First-principles data

r²SCAN predicts that In3Ga2Al2P7 (space group R3m) has a cell volume per atom of 22.6 Å³ per atom.
GFN1-xTB (tight binding) gives 1T-TiS2 (+2.4% shear, axes [1-100] and [11-20]) (remark: without LO-TO splitting) a highest optical phonon frequency at Γ of 312 cm^-1.
In the lab, GeS (amorphous) shows a density of 3.31 g/cm³ (freshly precipitated powder). rVV10 predicts that GeS (space group P3m1) has a unit cell dimension a of 3.602 Å, a c of 4.294 Å, a mass density of 3.602 g cm⁻³ and a nearest-neighbor distance averaged over all atoms of 2.483 Å.
HSE gives LiCa2NS (space group P4/mmm) a threshold energy for strong absorption (10 per micrometer) of 3.646 eV, a reflectance (589 nm) of 16.98 %, a n at 589 nm of 2.402, an extinction coefficient k at 589 nm of 0.025, a n at 193 nm of 2.245 and an extinction coefficient k at 193 nm of 1.329.
GGA-PBEsol gives Rh3AsP (space group I212121) (+1.6% biaxial strain in the (100) plane) (remark: without LO-TO splitting) a highest optical phonon frequency at Γ of 396 cm^-1.
PET-MAD-S 1.6+D3(BJ) (machine-learned potential) predicts that AuPS2 (space group Pm) ((100) in-plane biaxial strain of +1%) has a cell volume per atom of 22.3 Å³ per atom.
HSE predicts that MgZnSi2P4 (space group I-4) (remark: doubtful: it includes the strain energy of another functional's geometry) has an energy of mixing ΔE_mix (reference states: MgSiP2 and ZnSiP2, both in space group I-42d) of 14.89 meV/atom.
HSE gives ScCo2Al (space group Fm-3m) (cell parameters taken from ScCo2Sn) a total magnetic moment per atom of 0.83 Bohr magnetons per atom.
OFR2 predicts that Al3Au4Sn (space group Im-3m) has an average DOS within approximately ±0.2 eV of the Fermi level of 0.403 states/eV per atom.
GGA-PBEsol gives Ti4AuCu (space group P4/mmm) a cell volume per atom of 15.7 Å³ per atom.
LDA gives GaBNSb (space group P3m1) a cell volume per atom of 14.6 Å³ per atom.
GGA-PBEsol predicts that CoAlSi (space group P21/m) (P = 6 GPa) has an average DOS within approximately ±0.2 eV of the Fermi level of 0.475 states/eV per atom.
GGA-PBEsol gives Cs2Sr2PAs (space group P4mm) an elastic tensor component C13 of 13.74 GPa, an elastic tensor component C33 of 34.96 GPa, an elastic tensor component C44 of 4.27 GPa, a νH of 0.309, a polycrystalline P-wave velocity of 2.825 km s⁻¹ and a transverse sound velocity vt of the polycrystalline aggregate of 1.485 km s⁻¹.
HSE predicts that BaHgSbH (space group P4/nmm) has a softest optical mode frequency at q = 0 (negative if unstable) of 27.13 cm^-1.
HSE gives Ga4BAs5 (space group I-4m2) an enthalpy of formation of -0.27 eV atom⁻¹.
HSE gives MgCdZnSe3 (space group P1) (remark: doubtful: it includes the strain energy of another functional's geometry) an energy of mixing ΔE_mix (reference states: Mg2ZnSe3 and Cd2ZnSe3, both in space group Cc) of -0.225 meV/atom.
GGA-PBEsol gives BaCu2TiS3Se (space group P1) an enthalpy of formation of -1.11 eV atom⁻¹.
MACE-MPA-0 (machine-learned potential) predicts that ordered Ta0.5Nb0.5C (space group Pmmn) has a cell volume per atom of 11.3 Å³ per atom.
GGA-PBEsol predicts that Ti4Fe (space group I4/m) has a softest optical mode frequency at q = 0 (negative if unstable) of 94.20 cm^-1.
PET-OMat-S (machine-learned potential) predicts that Pt2CuGa (space group P4/mmm) has an enthalpy of formation of -0.47 eV atom⁻¹.
r²SCAN gives Cu2HgSiSe4 (space group I-42m) (remark: doubtful: the gap is so narrow that the bands may be inverted) a mh* (harmonic average over directions) of 0.163 mₑ.
BLYP gives Hf3ZrSn2C2 (space group P3m1) an average DOS within approximately ±0.2 eV of the Fermi level of 0.404 states/eV per atom.
r²SCAN predicts that Ge9C (space group R3m) (+1.6% uniaxial strain along [0001], other dimensions held) (remark: without LO-TO splitting) has a highest optical phonon frequency at Γ of 621 cm^-1.
vdW-DF-cx predicts that Hg6MgS2Se5 (space group R3m) has a cell volume per atom of 28.2 Å³ per atom.
r²SCAN gives Mg3HgS3Te (space group Pmm2) (remark: without LO-TO splitting) a highest optical phonon frequency at Γ of 354 cm^-1.
r²SCAN predicts that FeSi2 (space group P4/mmm) (remark: without LO-TO splitting) has a highest optical phonon frequency at Γ of 559 cm^-1.
vdW-DF3-opt2 predicts that NaHf2N3 (space group P-3m1) ((0001) in-plane biaxial strain of +0.5%) has a strain energy Es of 0.749 meV/atom and a mean biaxial stress (tension positive) of 2.324 GPa.
r²SCAN predicts that BaCa8As2P4 (space group P1) has a mh* (harmonic average over directions) of 0.715 mₑ, an arithmetic mean of the Voigt and Reuss shear moduli of 22.08 GPa, an E_Hill of 56.31 GPa, a highest phonon frequency at q = 0 for the cell used in the calculation of 282.6 cm^-1, an energy of mixing ΔE_mix (reference states: BaCa8As6 and BaCa8P6, both in space group R-3) of 1.457 meV/atom and a νH of 0.275.
SCAN gives ordered In0.8Al0.2As (space group I-4) (remark: doubtful: it includes the strain energy of another functional's geometry) an enthalpy of formation of -0.39 eV atom⁻¹.
MS2 gives Mo2IrRh (space group P4/mmm) (remark: doubtful: it includes the strain energy of another functional's geometry) an enthalpy of formation of -0.25 eV atom⁻¹.
rev-vdW-DF2 predicts that MgCoGe (space group P4/nmm) ((001) in-plane biaxial strain of -0.75%) has an average DOS within approximately ±0.2 eV of the Fermi level of 0.581 states/eV per atom, a strain energy Es of 0.757 meV/atom and a mean biaxial stress (tension positive) of -1.296 GPa.
r²SCAN predicts that wurtzite BeTe (space group P63mc) (at 4 GPa) has a cell volume per atom of 21.4 Å³ per atom.